Simulation summary

w-BN [P63mc], [1-100] axis strained by +2%, remaining dimensions unchanged | DFT-LDA | E(ε) − E(0) 6.681 meV per atom | uniaxial stress (tension positive) 18.70 GPa